PBE+U predicts that Sr$_{3}$Ru$_{2}$CoO$_{9}$ [#2] has a total magnetic moment per atom of 0.27 μ_B/atom.
PBE predicts that AgCo$_{2}$Ni [#99] (fixed FeCo$_{2}$Ni cell) has a total magnetic moment per atom of 0.91 μ_B/atom.
r2SCAN+rVV10 predicts that Mn$_{2}$NiZn [#123] (+2% uniaxial strain parallel to [100]) has a total magnetic moment per atom of 2.11 μ_B/atom.
WC predicts that VNiSi [#216] has a total magnetic moment per atom of 0.29 μ_B/atom.
PBE gives Ni4Si2P [Pnma] a total magnetic moment per atom of 0.00 μ_B/atom.
r2SCAN+rVV10 gives MnFe$_{6}$Co [#123] (P4/mmm ordering, 100% unlike pairs) a total magnetic moment per atom of 2.59 μ_B/atom.
LDA predicts that 1T-chromium disulfide (-2.4% uniaxial strain parallel to [1$\bar{1}$00]) has a total magnetic moment per atom of 0.68 μ_B/atom.
PBE+U gives Na$_{3}$LiV$_{2}$O$_{7}$ [#20] a total magnetic moment per atom of 0.00 μ_B/atom.
SCAN gives VNbO4 [P-4m2] a total magnetic moment per atom of 0.33 μ_B/atom.
HSE03 gives CsLiCoF$_{4}$ [#123] (4.5 GPa) (remark: doubtful) a total magnetic moment per atom of 0.00 μ_B/atom.
PBE gives a 2D sheet of Ge$_{2}$MoCrTe$_{6}$ (in-plane uniaxial ε = +2%, ⊥ shortest lattice translation, other dimensions kept constant) a total magnetic moment per atom of 0.60 μ_B/atom.
vdW-DF2 gives MnFeCoPd [#25] (fixed MnFeCoNi cell) a total magnetic moment per atom of 0.00 μ_B/atom.
AM05 predicts that Fe2P-type MnFeP has a total magnetic moment per atom of 1.40 μ_B/atom.
r²SCAN predicts that K2Mn2O3F2 [C2/m] has a total magnetic moment per atom of 0.89 μ_B/atom.
LDA gives HfReS$_{2}$Se$_{2}$ [#187] (fixed MoReS$_{2}$Se$_{2}$ cell) a total magnetic moment per atom of 0.00 μ_B/atom.
AM05 predicts that SrFeNO$_{2}$ [#123] has a total magnetic moment per atom of 0.41 μ_B/atom.
PBEsol predicts that AgNi [#123] (+1.2% uniaxial strain parallel to [001]) has a total magnetic moment per atom of 0.14 μ_B/atom.
r2SCAN+rVV10 predicts that H2CoO2 [P-3m1] (+0.8% biaxial strain in the (0001) plane) has a total magnetic moment per atom of 0.60 μ_B/atom.
PBE+U gives Fe$_{2}$Mn$_{2}$O$_{7}$ [#43] a total magnetic moment per atom of 0.00 μ_B/atom.
PBE+U predicts that Sb$_{2}$V$_{4}$O$_{11}$ [#12] has a total magnetic moment per atom of 0.23 μ_B/atom.
SCAN gives AgVTe$_{2}$ [#166] (fixed AgSbTe$_{2}$ cell) a total magnetic moment per atom of 0.54 μ_B/atom.
PBE predicts that bcc nickel has a total magnetic moment per atom of 0.52 μ_B/atom. As measured, Ni (bcc, Im-3m) has a saturation moment per atom of 0.52 μB (film, grown on GaAs(100), thickness up to 3.5 nm).
vdW-DF-cx gives HfFeCoNi [Pmm2] a total magnetic moment per atom of 0.90 μ_B/atom.
vdW-DF2 gives vanadium(III) oxide chloride [#59] ((001) biaxial strain, ε = -1.6%) a total magnetic moment per atom of 0.67 μ_B/atom.